First-principles data

β-Si₃N₄(0001) termination carrying 6.0 NH₂ + 6.0 NH per nm², Al atom (bonded to 3 C, and to N of the surface) of intact adsorbed AlEt3, coverage 0.67 per nm² / HSE06 ΔSCF on r2SCAN+rVV10 geometries (remark: its lab check passed, but had no case like this; its calibration, in a metal, may not carry over) / Al 2p3/2 core-level binding energy (CLBE, from the surface's pre-adsorption vacuum level, aligned to one measured peak): 75.69 eV